Simulation summary

r2SCAN+rVV10 gives an O atom (in HO2; bonded to O, and to Ga of the surface) of reacted H2O2 (split into HO2 (on Ga) and H (on N)) on bare GaN(10-10) (coverage 1.01 per nm²) (remark: other products may be lower) a r(O-O) of 1.47 Å, a r(O_ads–Ga_surf) of 1.91 Å and a height along the surface normal, measured from the adsorbate-free slab's topmost heavy atom of 1.7 Å.
r2SCAN+rVV10 gives an O atom (in O3; bonded to O, and to Si of the surface) of reacted O3 (turned into CH3O3 (with CH3 from the slab, on Si)) on a-SiO2 with 2.1 OSiMe3/nm² and 2.1 OH/nm² (coverage 0.69 × 10¹⁴ cm⁻²) (remark: one small patch, and a learned potential made the glass; the surface is metastable, as it has a lower form; other products may be lower) a r(O-O) of 1.47 Å, a r(O_ads–Si_surf) of 1.68 Å and a height along the surface normal, measured from the adsorbate-free slab's topmost heavy atom of -0.5 Å.